First-principles data

* orthorhombic HfSn$_{2}$GeO$_{8}$(1 0 0) surface [Cmmm], thickness t = 9.9 Å: optB86b-vdW VBM depth below vacuum 7.1 eV
* VFe4Pt5 [P4/mmm]: DFT (r2SCAN) density of states N(E) averaged over approximately E$_{F}$ ± 0.2 eV 0.639 states/eV per atom, spin polarization near E$_{F}$ -28.27 %, maximum local spin moment 3.279 μB
* NiBi [Cmcm], Al substituting for Ni, 1 in 12: r²SCAN+rVV10 density of states N(E) averaged over approximately E$_{F}$ ± 0.4 eV 0.610 states/eV per atom
* trigonal Sc$_{5}$AlN$_{6}$ [P$\bar{3}$m1], Y-on-Sc substitution (YSc) (site 3 of 3), 1-in-20 replacement: DFT (r2SCAN) a-axis lattice constant 3.148 Å, lattice constant c 15.38 Å, average of the 6 shortest interatomic distances from the doping site 2.306 Å, ΔV$_{atom}$/V$_{atom}$ 1.303 %